{"formula": "amorphous HfO2 with 6.7 OH per nm²", "case": "reaction SiH3Cl → SiH3* + Cl*, 1.19 nm² cell, gas at 10 Pa", "xc": "transition-state theory on optB88-vdW//r²SCAN+rVV10", "remark": "r2SCAN+rVV10 missed its lab check on sticking probabilities; a lower path may exist; an adduct forms first, over the path's highest saddle; one patch of a glass that a learned potential made; other bonds change too; the product can fall back, so it assumes a further step that takes 1 s", "log10 of the net rate per site in s⁻¹, ignoring competing reactions (150 °C)": 2.7, "log10 of the net rate per site in s⁻¹, ignoring competing reactions (250 °C)": -0.2, "log10 of the net rate per site in s⁻¹, ignoring competing reactions (350 °C)": -2.2, "log10 of the net rate per site in s⁻¹, ignoring competing reactions (450 °C)": -3.6}
{"formula": "clean (111) facet of Cu", "case": "reaction Ru(tmm)(CO)3 → Ru(tmm)(CO)2* + CO* (Ru(tmm)(CO)3 = tricarbonyl(trimethylenemethane)ruthenium) at a full inhibitor layer of diethyl sulfide (bound by Et2S → C4H9S* + ½ H2; 2.7 per nm²), surface cell area 1.48 nm², p = 10 Pa", "xc": "transition-state theory on optB88-vdW//r²SCAN+rVV10", "remark": "not checked against measurements; the inhibitors move aside, over an unknown barrier; the top may be a constrained point on the way into the layer; with estimated vibrations", "Arrhenius activation energy of the reaction from the adsorbed state (250 °C) [eV]": 1.58, "log10 of the rate constant of the reaction from the adsorbed state in s⁻¹ (250 °C)": -2.7, "log10 of the reverse rate constant in s⁻¹ (250 °C)": 8.4, "log10 of the forward rate per site in s⁻¹, ignoring the reverse reaction (250 °C)": -12.3}
{"formula": "Si(100)-(2×1), with one OH and one H on each dimer, and every OH on the same side of the row", "case": "tricarbonyl(2,3-dimethylbutadiene)ruthenium adsorbed, 1.18 nm² cell", "xc": "HSE06-D3(BJ)//r²SCAN+rVV10", "remark": "not checked against measurements", "molecular adsorption energy (negative if bound) [eV]": -0.73}
{"formula": "wurtzite-phase ZnO(0001) hydroxylated to a coverage of 5.6 bridge-bonded OH per nm²", "case": "HfCl4 adsorbed on a full inhibitor layer of aniline (bound by aniline + OH* → C6H6N* + H2O; 4.9 per nm²), less one molecule per cell,, supercell area of 1.44 nm²", "xc": "transition-state theory on rev-vdW-DF2//r²SCAN+rVV10", "remark": "not checked against measurements; the polar slab has an unscreened field; with estimated vibrations", "Arrhenius activation energy of molecular desorption (250 °C) [eV]": 0.36, "log10 of the rate constant of molecular desorption in s⁻¹ (150 °C)": 12.1, "log10 of the rate constant of molecular desorption in s⁻¹ (250 °C)": 13.0}
{"formula": "model ruthenium native oxide, disordered RuO2 on Ru(0001), OH density 3.8 per nm²", "case": "reaction MoCl5 → MoCl4* + Cl* at a full inhibitor layer of 3-hexyne (bound by hexyne → C6H10*; 0.6 per nm²), surface cell area 1.57 nm², p = 10 Pa", "xc": "transition-state theory on rev-vdW-DF2//r²SCAN+rVV10", "remark": "not checked against measurements; from a constrained structure, not a true saddle; its electronic state is in doubt; one patch of a glass that a learned potential made; the product can fall back, so it assumes a further step that takes 1 s; with estimated vibrations", "log10 of the net rate per site in s⁻¹, ignoring competing reactions (250 °C)": 0.1, "log10 of the net rate per site in s⁻¹, ignoring competing reactions (400 °C)": -3.0, "log10 of the net rate per site in s⁻¹, ignoring competing reactions (550 °C)": -5.1}
{"formula": "clean WC(0001) (W-terminated)", "case": "Mo(CO)6 adsorbed, supercell area of 0.88 nm²", "xc": "r²SCAN+rVV10", "shortest distance from the molecule's C to the surface's W [Å]": 1.97, "shortest distance from the molecule's O to the surface's W [Å]": 2.13, "elongation of the molecule's most stretched C-O bond on adsorption [%]": 17, "net Bader charge of the adsorbed molecule [e]": -3.41}
{"formula": "amorphous MoO3 with 4.1 OH per nm² (a model of molybdenum's native oxide)", "case": "reaction C6H6N* + H2 → aniline + H* at a full inhibitor layer of aniline (bound by aniline + OH* → C6H6N* + H2O; 2.7 per nm²), 1.46 nm² cell, gas at 10 Pa", "xc": "transition-state theory on HSE06-D3(BJ)//r²SCAN+rVV10", "remark": "r2SCAN+rVV10 missed its lab check on layers' densities and losses; a lower path may exist; a structure isn't fully relaxed; one patch of a glass that a learned potential made", "Arrhenius activation energy of the reaction from the adsorbed state (250 °C) [eV]": 1.99, "log10 of the rate constant of the reaction from the adsorbed state in s⁻¹ (250 °C)": -9.4, "log10 of the reverse rate constant in s⁻¹ (250 °C)": -0.2, "log10 of the reaction probability per collision (250 °C)": -21.7}
{"formula": "bare (001) face of TiSi2 in the C54 structure (Strukturbericht notation)", "case": "reaction Ru(C6H6)(chd) → Ru(C6H6)* + chd* (Ru(C6H6)(chd) = (benzene)(1,3-cyclohexadiene)ruthenium), supercell area of 1.57 nm²", "xc": "optB88-vdW//r²SCAN+rVV10", "remark": "r2SCAN+rVV10 missed its lab check on barriers; from a constrained structure, not a true saddle; the adsorbed molecule has a nearly broken bond; the slab has a lower form", "activation barrier (from the adsorbed state) [eV]": 0.72}
{"formula": "amorphous Si3N4 film surface with NH2 and NH site densities of 4.3 and 4.3 nm⁻², respectively", "case": "triisobutylaluminium adsorbed, supercell area of 2.33 nm²", "xc": "optB88-vdW//r²SCAN+rVV10", "remark": "not checked against measurements; one patch of a glass that a learned potential made; the slab has a lower form", "molecular adsorption energy (negative if bound) [eV]": -2.12}
{"formula": "clean TiN (100) facet", "case": "reaction [C2H3O2]* + RuCpEt(CO)2 → [C2H3O2]Ru(C5H5)Et(CO)* + CO (RuCpEt(CO)2 = dicarbonyl(cyclopentadienyl)(ethyl)ruthenium) at a full inhibitor layer of acetic acid (bound by AcOH → C2H3O2* + ½ H2; 5.6 per nm²), less one molecule per cell,, surface cell area 1.78 nm², p = 10 Pa", "xc": "transition-state theory on rev-vdW-DF2//r²SCAN+rVV10", "remark": "not checked against measurements; from a constrained structure, not a true saddle; with estimated vibrations", "log10 of the rate constant of the reaction from the adsorbed state in s⁻¹ (250 °C)": -22.5}
{"formula": "bare W(110)", "case": "reaction W(CO)6 → W(CO)5* + CO* at a full inhibitor layer of aniline (bound by aniline → C6H6N* + ½ H2; 2.7 per nm²), less one molecule per cell,, 1.48 nm² cell, gas at 10 Pa", "xc": "transition-state theory on optB88-vdW//r²SCAN+rVV10", "remark": "not checked against measurements; from a constrained structure, not a true saddle; other bonds change too; the top may be a constrained point on the way into the layer; with estimated vibrations", "log10 of the net rate per site in s⁻¹, ignoring competing reactions (150 °C)": 4.0, "log10 of the net rate per site in s⁻¹, ignoring competing reactions (250 °C)": 3.5, "log10 of the net rate per site in s⁻¹, ignoring competing reactions (350 °C)": 3.0}
{"formula": "adsorbate-free amorphous Al2O3", "case": "tricarbonyl(trimethylenemethane)ruthenium adsorbed on a full inhibitor layer of aniline (bound by aniline → C6H6N* + H*; 2.7 per nm²), less one molecule per cell,, surface cell area 1.11 nm², p = 10 Pa", "xc": "transition-state theory on rev-vdW-DF2//r²SCAN+rVV10", "remark": "not checked against measurements; one patch of a glass that a learned potential made; with estimated vibrations", "log10 of the equilibrium fractional coverage by the intact molecule, ignoring reactions (250 °C)": -6.3}
{"formula": "clean (110) facet of Mo", "case": "reaction [C4H9S]* + InMe3 → Me* + [C4H9S]InMe2* (InMe3 = trimethylindium) at a full inhibitor layer of butanethiol (bound by BuSH → C4H9S* + ½ H2; 5.9 per nm²), less one molecule per cell,, surface cell area 1.54 nm², p = 10 Pa", "xc": "transition-state theory on optB88-vdW//r²SCAN+rVV10", "remark": "not checked against measurements; from a constrained structure, not a true saddle; the top may be a constrained point on the way into the layer; with estimated vibrations", "log10 of the rate constant of the reaction from the adsorbed state in s⁻¹ (250 °C)": 3.9}
{"formula": "hydroxylated m-ZrO2(-111) surface (4.5 bridging OH/nm²)", "case": "reaction [C2H5O]* + MoCl5 → Cl* + [C2H5O]MoCl4 at a full inhibitor layer of ethanol (bound by EtOH + OH* → C2H5O* + H2O; 4.5 per nm²), supercell area of 1.33 nm²", "xc": "optB88-vdW//r²SCAN+rVV10", "remark": "not checked against measurements", "reaction energy (from the separated reactants to the separated products) [eV]": -0.45}
{"formula": "Ge(100)-(2×1), with one H on each dimer atom", "case": "reaction Ru(EtCp)2 → Ru(EtCp)* + EtCp* (with further changes of bonds; Ru(EtCp)2 = bis(ethylcyclopentadienyl)ruthenium), 1.28 nm² cell", "xc": "rev-vdW-DF2//r²SCAN+rVV10", "remark": "not checked against measurements; other bonds change too", "reaction energy (from the separated reactants to the adsorbed products, with the surface annealed) [eV]": 0.34}
{"formula": "Ru(0001), with a quarter layer of O in hcp hollows (2×2)", "case": "bis(ethylcyclopentadienyl)ruthenium adsorbed on a full inhibitor layer of aniline (bound by aniline → C6H6N* + ½ H2; 4.0 per nm²), less one molecule per cell,, 1.76 nm² cell", "xc": "rev-vdW-DF2//r²SCAN+rVV10", "remark": "not checked against measurements", "molecular adsorption energy (negative if bound) [eV]": -0.65}
{"formula": "α-cristobalite SiO2(101) with 4.9 Cl per nm²", "case": "reaction Cl* + HfCp(NMe2)3 → NMe2* + Hf(C5H5)Cl(NMe2)2 (HfCp(NMe2)3 = (cyclopentadienyl)tris(dimethylamido)hafnium), 1.63 nm² cell", "xc": "ωB97M-V//r²SCAN+rVV10", "remark": "not checked against measurements", "reaction energy (from the separated reactants to the adsorbed products) [eV]": -1.68, "reaction energy (from the separated reactants to the separated products) [eV]": -1.15, "desorption energy of the gaseous product [eV]": 0.53}
{"formula": "clean (111) facet of Rh", "case": "reaction [C6H5N]H* + Ru(EtCp)2 → [C6H5N]Ru(EtCp)* + EtCpH (Ru(EtCp)2 = bis(ethylcyclopentadienyl)ruthenium) at a full inhibitor layer of aniline (bound by aniline → C6H6N* + ½ H2; 3.0 per nm²), supercell area of 0.99 nm²", "xc": "rev-vdW-DF2//r²SCAN+rVV10", "remark": "not checked against measurements; crowded by its periodic images; its electronic state is in doubt; r2SCAN+rVV10's magnetism here may be an artefact", "activation barrier (from the adsorbed state) [eV]": 2.56}
{"formula": "OH-covered Cu2O(100) (5.6 bridging OH per nm²), a model for native Cu oxide", "case": "reaction [C2H5O]* + HfCl4 → Cl* + [C2H5O]HfCl3 at a full inhibitor layer of ethanol (bound by EtOH + OH* → C2H5O* + H2O; 5.6 per nm²), less one molecule per cell,, supercell area of 1.43 nm²", "xc": "HSE06-D3(BJ)//r²SCAN+rVV10", "remark": "not checked against measurements; from a constrained structure, not a true saddle; the top may be a constrained point on the way into the layer", "transition-state energy (relative to the separated reactants) [eV]": -0.15}
{"formula": "native oxide of Co metal (wurtzite CoO(0001) model, 5.7 bridging OH groups per nm²)", "case": "reaction Ru(acac)2(CO)2 → RuC12H14O6* (in which the surface's O-H bond parts; Ru(acac)2(CO)2 = bis(acetylacetonato)dicarbonylruthenium), surface cell area 1.40 nm², p = 10 Pa", "xc": "transition-state theory on HSE06-D3(BJ)//r²SCAN+rVV10", "remark": "r2SCAN+rVV10 missed its lab check on sticking probabilities; a lower, reacted state exists; the product can fall back, so it assumes a further step that takes 1 s", "log10 of the net rate per site in s⁻¹, ignoring competing reactions (150 °C)": -3.7, "log10 of the net rate per site in s⁻¹, ignoring competing reactions (250 °C)": -3.6, "log10 of the net rate per site in s⁻¹, ignoring competing reactions (350 °C)": -4.2, "log10 of the net rate per site in s⁻¹, ignoring competing reactions (450 °C)": -5.8}
{"formula": "OH-terminated hexagonal La2O3(0001) at a coverage of 10.0 OH nm⁻²", "case": "reaction Ru(tmm)(CO)3 → RuC7H6O3* (in which the surface's O-H bond parts; Ru(tmm)(CO)3 = tricarbonyl(trimethylenemethane)ruthenium) at a full inhibitor layer of aniline (bound by aniline + OH* → C6H6N* + H2O; 3.3 per nm²), less one molecule per cell,, supercell area of 1.20 nm²", "xc": "ωB97M-V//r²SCAN+rVV10", "remark": "not checked against measurements; the slab has a lower form; the surface has many forms, and lower ones may exist", "transition-state energy (relative to the separated reactants) [eV]": 0.25, "activation barrier (from the adsorbed state) [eV]": 1.17, "shift of the transition-state energy by the inhibitor (inhibited less uninhibited surface, each at its best site) [eV]": 0.26}